Compound & Space group & System & Theory & Remark & Result \\
\hline
Ru–Pb pair (neutral atoms, isolated) & - & lowest electronic state found, positive if the Pb end is positive & scalar-relativistic r²SCAN & - & dipole moment at R = 0.9 Å 2.15 D; dipole moment at R = 1 Å -0.26 D; dipole moment at R = 1.1 Å -0.52 D; dipole moment at R = 1.2 Å -0.14 D; dipole moment at R = 1.3 Å 1.15 D; dipole moment at R = 1.4 Å 0.75 D \\
6-atom iridium nucleus on clean WC(0001) (W-terminated) & - & unreacted with the surface & DFT-PBEsol & the same calculation in r2SCAN+rVV10 missed its lab check; a larger cell may hold a lower, longer shape & energy of the heaped or upright form less the flat-lying form 2.69 eV \\
Al3Zr (zirconium trialuminide) & Pm-3m & O_i center & DFT-PBEsol & not checked against measurements & ΔEf relative to the most stable O site (Al-rich limit set by E_f = 0 for a native defect) 0.36 eV; ΔEf relative to the most stable O site (Zr-rich limit set by E_f = 0 for a native defect) 0.00 eV; ΔEf relative to the most stable O site (midpoint chemical potentials) 0.00 eV \\
O2CH⁻ + Ga(O2CH) fragmentation channel in DEA to gaseous Ga(O2CH)2 & - & - & CCSD(T)//ωB97X-D3(BJ) & not checked against measurements & thermochemical threshold Eth(0 K) -1.09 eV \\
the aqueous cleavage of the Si-N bond of Si(NH2)2-NH in the ring Si(NH2)2NH(SiH2NH)2 (a cluster model of silicon nitride) by water (helped by H3PO4) & - & 3 further explicit waters, etchant at 1 mol/L, associative path & PBE0-D3(BJ)/SMD//B3LYP-D4 & this method missed its lab check & Gibbs free energy of the fourth transition state (H transfer) relative to the separated reactants at 25 °C -26.9 kJ mol⁻¹; relative Gibbs energy of intermediate 4 (adduct, 25 °C, separated reactants taken as zero) -37.3 kJ mol⁻¹; G_rel of the 5th TS (Si-N bond scission, T = 25 °C, referenced to separated reactants) -22.7 kJ mol⁻¹; Gibbs energy ΔG of the post-reactive complex relative to the reactants at infinite separation (25 °C) -86.5 kJ mol⁻¹ \\
elementary step HI(ads) + Cl(ads) → HCl(ads) + I(ads) on Co(0001) & - & - & r²SCAN+rVV10//rev-vdW-DF2 & not checked against measurements & reaction energy relative to isolated adsorbed species, without coadsorbate interactions -0.18 eV \\
amorphous Ga2O3 & - & O atom (of a hydroxyl; neighbours Ga at 1.96 Å (which has 4 O), Ga at 2.15 Å (6 O), Ga at 2.25 Å (5 O); H at 0.979 Å; 0.98 Å from the defect) at interstitial H (charge +1; as a hydroxyl; nearest metals Ga at 2.5 Å, Ga at 2.7 Å, Ga at 2.8 Å, Ga at 2.8 Å and Ga at 2.8 Å) & LAK with a full core hole on r²SCAN geometries & such values missed their lab check; a learned potential made the glass & oxygen K-edge absorption threshold shift ΔE relative to the same atom in the absence of the defect 1.89 eV; shift in the center of gravity of the O K-edge absorption relative to the same atom without the defect 0.85 eV \\
reaction Al(C2H5)2(acac)* → Al(C2H5)(acac)* + C2H5* on Al/Ni-terminated NiAl(110) & - & acac: acetylacetonate & r²SCAN+rVV10//rev-vdW-DF2 & the same calculation in rev-vdW-DF2 missed its lab check & energy barrier for the surface reaction from the adsorbed initial state 0.73 eV; ETS relative to the gas-phase reactant -0.60 eV \\
the gas-phase dissociative ionization e⁻ + ZrF3(NH2) → ZrF3⁺ + NH2 + 2 e⁻ & - & - & r²SCAN-D4//ωB97X-D3(BJ) & not checked against measurements & thermochemical threshold Eth(0 K) 12.05 eV \\
[Mn(NH3)2(H2O)4]²⁺ dissolved in water & - & octahedral, sextet & ωB97M-V/SMD//B3LYP-D4 with 12 explicit outer waters & - & summed IAO partial charge of the outer waters 0.43 e \\
V-doped 2H-WS2 (P63/mmc, 12.5% of W sites substituted, 2.3×10²¹ cm⁻³) & - & bulk layered crystal, periodic array of neutral dopants, at the undoped r2SCAN+rVV10 lattice, no spin-orbit coupling & r²SCAN on r²SCAN+rVV10 geometries & not checked against measurements & E_VBM − EF of the pure host at equal hole concentration with a homogeneous compensating background charge 0.725 eV \\
O2 on Cl-precovered Rh(111) (4.0 Cl/nm²) & - & 1.01 nm² cell & optB88-vdW//rev-vdW-DF2 & the same calculation in rev-vdW-DF2 missed its lab check on clean surfaces; an adsorbed state may be short-lived & ΔΔE_ads vs. clean surface (positive = weaker binding) 0.15 eV \\
Ba_Mo defect in a free-standing 2H-MoS2 monolayer & - & - & DFT-HSE06 & the same atoms are lower as another defect; may be a broken-symmetry spin state; such sites, shapes and spins missed their lab check & spin magnetic moment per supercell, charge state -1 1 μB; spin magnetic moment per supercell, charge state -2 0.0 μB \\
amorphous InGaZnO4 & - & O atom (bonded to 1 In and 2 Ga; 2.86 Å from the defect) at interstitial H (charge -1; as H on metal; nearest metals Ga at 1.7 Å, Zn at 1.8 Å, Ga at 2.9 Å, Zn at 2.9 Å and Ga at 3.2 Å) & LAK on r²SCAN geometries & such values missed their lab check; a learned potential made the glass; usually not the lowest form at this charge & oxygen-17 quadrupolar coupling C_Q 4.76 MHz \\
Al (aluminum) & - & diffusion of the W_Al-V_Al complex, path: the lowest for long-range travel & DFT-PBEsol & - & barrier height for migration 2.54 eV \\
clean Ru(0001) & - & reaction Hf(MeCp)2Me(OMe) → C14H19HfO* + H* (by C-H scission; Hf(MeCp)2Me(OMe) = methoxo(methyl)bis(methylcyclopentadienyl)hafnium) at a full inhibitor layer of pyridine (bound by pyridine → pyridine*; 2.5 per nm²), less one molecule per cell,, 1.57 nm² cell & rev-vdW-DF2//r²SCAN+rVV10 & not checked against measurements; an unconfirmed saddle & saddle-point energy relative to the isolated reactants -0.89 eV; energy barrier with respect to the adsorbed state 0.28 eV; ETS(inhibited) − ETS(uninhibited), each at its best site 0.84 eV \\